Computed values

Task: estimate the r²SCAN result for orthorhombic Pd7PtSn (Fmm2).
Answer: formation energy -0.2 eV per atom

Q: What does r²SCAN give for hexagonal CeCuAl (P-62m) (remark: doubtful)?
A: The formation energy is -0.4 eV per atom.

Q: What does PBEsol give for half-Heusler TaCoSn (F-43m)?
A: The formation energy is -0.3 eV per atom.

Task: estimate the PBEsol result for orthorhombic In2Sn5 (Immm).
Answer: formation energy 0.0 eV per atom

Q: What does HSE06 give for monoclinic Bi2Si2O7 (C2/m)?
A: The formation energy is -2.1 eV per atom.

Task: estimate the PET-MAD-S 1.6 (machine-learned potential) result for tetragonal ScZr5Zn4 (P4/mmm) (remark: doubtful: it relaxed to a cell whose proportions differ from the given one's by over 8%).
Answer: formation energy -0.2 eV per atom

Task: estimate the PBEsol result for monoclinic RbHS (P21/m).
Answer: formation energy -0.8 eV per atom
Experimentally, RbHS (R-3m) has a formation enthalpy of -0.902 eV/atom (298 K).

Q: What does optPBE-vdW give for Y3Pd3ZnCd2 (Amm2) (remark: doubtful: it includes the strain energy of another functional's geometry)?
A: The formation energy is -0.7 eV per atom.

Q: What does PBEsol give for KSbSSe (Cm)?
A: The formation energy is -0.7 eV per atom.

Task: estimate the PBEsol result for tetragonal BaCoGe (P4/nmm).
Answer: formation energy -0.4 eV per atom

Q: What does PET-MAD-S 1.6 (machine-learned potential) give for Al6NP3As2 (Pm)?
A: The formation energy is -0.7 eV per atom.

Q: What does HSE06 give for monoclinic AuIn6Bi2 (P2/m) (remark: doubtful: it includes the strain energy of another functional's geometry)?
A: The formation energy is 0.0 eV per atom.

Task: estimate the PBEsol+D3(BJ) result for rhombohedral BaSb2B2O7 (R32).
Answer: formation energy -2.3 eV per atom

Task: estimate the HSE06 result for Hf3P (I-4) (remark: doubtful: it includes the strain energy of another functional's geometry).
Answer: formation energy -0.9 eV per atom

Task: estimate the PBEsol result for tetragonal Cs2PbCl2At2 (I4/mmm).
Answer: formation energy -1.4 eV per atom

Q: What does PBEsol give for tetragonal PtNi12Sb3 (P4/mmm)?
A: The formation energy is -0.1 eV per atom.

Q: What does PET-OMat-S+D3(BJ) (machine-learned potential) give for monoclinic AgInSTe (Cc)?
A: The formation energy is -0.3 eV per atom.

Q: What does BEEF-vdW give for Y8Cu3Au3Zn2 (I4/mmm) (remark: doubtful: it includes the strain energy of another functional's geometry)?
A: The formation energy is -0.5 eV per atom.

Q: What does PET-MAD-S 1.6 (machine-learned potential) give for monoclinic VMo2 (C2/m)?
A: The formation energy is -0.1 eV per atom.

Q: What does r²SCAN give for trigonal Al4AsSb3 (P3m1)?
A: The formation energy is -0.3 eV per atom.

Q: What does SG4 give for Pd2AgAuZn (Cmcm)?
A: The formation energy is -0.3 eV per atom.

Task: estimate the revTPSS result for Cu2HgSnTe4 (I-42m) (remark: doubtful: it includes the strain energy of another functional's geometry).
Answer: formation energy -0.1 eV per atom

Q: What does r²SCAN+SOC give for tetragonal TiRu4Ge3 (I4/mmm) (remark: doubtful: it includes the strain energy of another functional's geometry)?
A: The formation energy is -0.5 eV per atom.

Task: estimate the HSE06 result for monoclinic Ba4Sr3Ca2 (C2/m) (remark: doubtful: it includes the strain energy of another functional's geometry).
Answer: formation energy 0.0 eV per atom

Task: estimate the PBEsol result for tetragonal ScZrTaO6 (P42nm).
Answer: formation energy -3.3 eV per atom

Q: What does N12 give for orthorhombic Ti3SiC (Pnma) (remark: doubtful: it includes the strain energy of another functional's geometry)?
A: The formation energy is -0.9 eV per atom.

Q: What does PBEsol give for monoclinic SrCaPd2Ga4Si2 (C2)?
A: The formation energy is -0.6 eV per atom.

Q: What does BEEF-vdW give for monoclinic GdCoBC (Cc) (remark: doubtful: it includes the strain energy of another functional's geometry)?
A: The formation energy is -0.3 eV per atom.

Task: estimate the PBEsol result for cubic TiMo2Al (F-43m).
Answer: formation energy -0.2 eV per atom

Task: estimate the PET-OMAD-S+D3(BJ) (machine-learned potential) result for orthorhombic CdAs2 (Pna21).
Answer: formation energy 0.1 eV per atom
When CdAs2 (I4122) is measured, the formation enthalpy is -18 kJ/mol, or -0.0622 eV/atom.

Task: estimate the PBEsol result for orthorhombic Hf2ZrN (Pnna).
Answer: formation energy -1.0 eV per atom

Task: estimate the PET-OMAD-S (machine-learned potential) result for KBS2 (R-3c).
Answer: formation energy -0.9 eV per atom